First-principles data

crystal & symmetry & system & theory & result \\
\hline
Ba4PtAu & C2/m & - & r²SCAN & elastic Debye temperature 98.13 K \\
La3IrNi2Pb3 & P-62m & -2.25% biaxial strain in the (0001) plane & GGA-PBEsol & volume 22 Å³ per atom \\